{"compound": "rhombohedral Cr1 Hf1 N4 Zr2", "space_group": "R3m, rhombohedral", "method": "DFT (PBE)", "lattice constant a [Å]": 3.195, "lattice constant c [Å]": 30.29}
{"compound": "ReFe3", "space_group": "P63/mmc", "method": "DFT (r2SCAN)", "volume [Å³/atom]": 11.0}